DFT results

crystal	space group	method	remark	ΔE_mix vs. Cmcm HfIrNi and Cmcm ZrIrNi [meV/atom]
Ni4Ir4ZrHf3	Cm	r2SCAN-L	doubtful: it includes the strain energy of another functional's geometry	0.586